{"compound": "reaction Co(tmeda)Cl2* → Co(CH3N(CH2)CH2CH2N(CH3)CH3)Cl2* + H* on Co/Si-terminated CoSi(100) precovered with 14.1 Si per nm²", "system": "1.56 nm² cell, tmeda: tetramethylethylenediamine", "method": "harmonic transition-state theory on RPBE//rev-vdW-DF2", "remark": "the surface itself rearranges; an adsorbed state may be short-lived; may be too fast, as any rise to the separated fragments isn't counted", "decadic logarithm of the forward rate coefficient in s⁻¹ at 200 °C": 1.8, "decadic logarithm of the forward rate coefficient in s⁻¹ at 300 °C": 4.0, "decadic logarithm of the forward rate coefficient in s⁻¹ at 400 °C": 5.5}
{"compound": "the reaction Mo(PhEt)2* → Mo(PhEt)* + PhEt* on Mo(110) precovered with 4.6 NH per nm²", "system": "1.75 nm² cell, PhEt: ethylbenzene", "method": "harmonic transition-state theory on rev-vdW-DF2", "remark": "this method missed its lab check on clean surfaces' barriers; the path may rise further; any barrier to entering the layer is left out; only an estimate, as no saddle converged; may be too fast, as any rise to the separated fragments isn't counted", "log10 of the reactive sticking probability at 300 °C, assuming no blocking by the layer": -3.1}
{"compound": "Ni₂TaAl", "space_group": "Fm-3m", "method": "RPBE + Boltzmann transport", "remark": "the same calculation in r2SCAN missed its lab check; the lattice has imaginary phonons at 295 K in one or more functionals", "resistivity due to electron-phonon scattering at 295 K [μΩ cm]": 62.0, "resistivity due to electron-phonon scattering at 373 K [μΩ cm]": 77.5}
{"compound": "the reaction Ni(acac)2* → Ni(CH3C(O)CHC(CH2)O)(acac)* + H* on Ni/Si-terminated NiSi(111) precovered with 2.6 N(CH3)2 per nm²", "system": "1.54 nm² cell, acac: acetylacetonate", "method": "r²SCAN+rVV10//rev-vdW-DF2", "remark": "the same calculation in rev-vdW-DF2 missed its lab check on clean surfaces' barriers; a lower path, on which other bonds change too, may exist; only an estimate, as no saddle converged", "ETS relative to the gas-phase reactant [eV]": 0.02}
{"compound": "surface step CCHCH₂CHC* + O* → CCHCHCHC* + OH* on the (111) face of platinum", "method": "harmonic transition-state theory on r²SCAN+rVV10//rev-vdW-DF2", "remark": "the same calculation in rev-vdW-DF2 missed its lab check on barriers; may include the slab's own magnetism", "log₁₀(k1/s⁻¹), forward step, per site with θ = 1 for each adsorbed reactant, T = 200 °C": -3.5, "log₁₀(k1/s⁻¹), forward step, per site with θ = 1 for each adsorbed reactant, T = 300 °C": -0.6, "log₁₀(k1/s⁻¹), forward step, per site with θ = 1 for each adsorbed reactant, T = 400 °C": 1.5, "log10 of the reverse rate constant in s⁻¹ at 300 °C, per site at unit coverages": 1.2}
{"compound": "Al(CH₃)₂Cl* → Al(CH₃)₂* + Cl* on F-precovered, Al-terminated Al₃Ti(110) (15.0 F/nm²)", "system": "surface cell area 1.4 nm²", "method": "rev-vdW-DF2", "remark": "this method missed its lab check on clean surfaces' barriers; the surface itself rearranges; the layer rearranges into a higher form than its reference, and a lower one may exist; the layer has a lower arrangement that the search missed; may include a further rebuilding of the surface; only an estimate, as no saddle converged", "barrier height from the adsorbed reactant to the transition state [eV]": 0.02}
{"compound": "carbon (C)", "space_group": "Fd-3m", "system": "C-site S impurity at the 30-degree Shockley partial dislocation, Burgers vector 1/6⟨112⟩, line along ⟨110⟩, glide plane (111), core structure: glide set, with its core atoms paired along the line, one defect per 10.1 Å of line", "method": "r²SCAN", "remark": "this method missed its lab check in Si", "binding energy to the dislocation (positive = attractive) at a Fermi level 0.07 eV above the VBM [eV]": 1.25, "binding energy to the dislocation (positive = attractive) at a Fermi level 4.16 eV above the VBM [eV]": 5.05}
{"compound": "HCHO* → CH₂* + O* on Cp-precovered Ir(111) (1.9 Cp/nm²)", "system": "surface cell area 1.61 nm²", "method": "rev-vdW-DF2", "remark": "the layer has a lower arrangement that the search missed", "C-O bond length in the transition state (breaking bond) [Å]": 2.17, "ν_imag of the transition state (magnitude, slab frozen) [cm⁻¹]": 348, "q_Bader(ads) at the TS [e]": -0.78, "zero-point energy contribution to the forward activation barrier [eV]": -0.08}
{"compound": "amorphous In-Ga oxide (In:Ga = 1:2)", "system": "Ga atom (bonded to 4 O; 1.79 Å from the defect) at an O vacancy (charge +2; the missing O was bonded to 1 In and 2 Ga; nearest metals Ga at 1.8 Å, In at 2.1 Å, Ga at 2.6 Å, Ga at 3.2 Å and In at 3.3 Å)", "method": "r²SCAN", "remark": "not checked against measurements; a learned potential made the glass; includes a lasting rearrangement of the glass; without the cell's charged background, about 0.2 eV higher per unit of positive charge; with the core hole its sign may differ", "initial-state chemical shift of the Ga 1s binding energy from its mean in the defect-free film [eV]": 0.20, "initial-state ΔBE(Ga 1s) vs. the same atom without the defect [eV]": 0.32}
{"compound": "layered hexagonal AlN co-doped with 8.33 cat% Ca and 8.33 cat% Sn, held flat", "system": "unstressed, disorder represented by a single Al₄₀Ca₄Sn₄N₄₈ quasirandom cell", "method": "HSE06 on r²SCAN+rVV10 geometries", "remark": "this method missed its lab check", "calculated bandgap (counting any defect levels) [eV]": 3.19}
{"compound": "one C atom replacing Si in the vicinity of the Al₂O₃/4H-SiC(0001) interface", "system": "1.0 Å into the 4H-SiC from interface 1, the Si face, (0001), of 4H-SiC against Al2O3, at a site bonded to 3 C + 1 O, Fermi level at the VBM of 4H-SiC, against graphite and Si", "method": "HISS", "remark": "one site in one model; not checked against measurements", "ΔHf (q = +1) [eV]": 4.37}
{"compound": "θ-alumina", "space_group": "C2/m", "system": "aluminum-site gallium neighboring a hydrogen interstitial defect, charge 0, spin 1/2, on the Al site with 4 O at a mean 1.77 Å, about C1 symmetry, nucleus: O with 1 Ga at 1.89 Å and 3 Al at 1.93 to 1.98 Å, 2.28 Å from the atom with the most spin", "method": "r²SCAN on HSE06 geometries", "remark": "this charge is never the stable one", "¹⁷O quadrupole coupling constant [MHz]": -2.23, "∫(ρ↑ − ρ↓) dV over the atom's Voronoi cell [electrons]": 0.037}
{"compound": "H₂O₂* dissociation to OOH* + H* on CH₂CHCH₂/Rh(111) with 3.0 CH₂CHCH₂ species/nm²", "system": "surface cell area 1.01 nm²", "method": "rev-vdW-DF2", "remark": "this method missed its lab check on clean surfaces' barriers; any barrier to entering the layer is left out; a reactant or product has no intact minimum", "ETS relative to the gas-phase reactant [eV]": -0.13}
{"compound": "hafnium nitride (HfN)", "space_group": "Fm-3m", "system": "iridium diffusion by exchange with a vacancy, replacing hafnium, with a hafnium-site vacancy as its partner", "method": "PBEsol on r²SCAN geometries", "remark": "the same calculation in r2SCAN missed its lab check", "Q at fixed vacancy concentration [eV]": 2.79}
{"compound": "[Co(C₆H₅N₃)(H₂O)₅]^2+ + C₆H₅N₃ <=> [Co(C₆H₅N₃)₂(H₂O)₄]^2+ + H₂O (aqueous)", "system": "ligand, in any protonation state: benzotriazole", "method": "LC-ωPBE-D3(BJ)/SMD//B3LYP-D4 with no outer waters", "remark": "the same calculation in ωB97M-V/SMD missed its lab check; the method's mean absolute error on like measurements is 10.4 log units", "log K for binding at 25 °C": 3.0}
{"compound": "oxygen vacancy in a stack of a-Al₂O₃ between two TiN(001) electrodes", "system": "in a-Al₂O₃, 5.4 Å from the outermost atomic plane of the electrode at interface 1, coordinated by 3 Al, 8.6×10¹³ cm⁻²", "method": "HSE06", "remark": "one site in one model; includes a wider rearrangement of the stack; a lone defect's would differ; not checked against measurements", "energy change for transferring the O from this site into the electrode in place of an inner N, which shifts towards or into the interface (negative when favourable) [eV]": 4.69}